At the r2SCAN+rVV10 level, a surface Al atom (bonded to 4 O and F, and to O of the adsorbate; 1.8 Å below the adsorbate-free surface's top heavy atom) beside intact adsorbed RuO4 on amorphous Al2O3 with 7.2 F per nm² (coverage 0.90 per nm²) (remark: one small patch, and a learned potential made the glass; the surface is metastable, as it has a lower form) shows an Al-O bond length (min) of 1.83 Å, a length of the longest aluminum–oxygen bond of 2.04 Å, a length of the Al–F bond of 1.83 Å and a substrate–adsorbate bond distance d(Al–O) of 1.98 Å.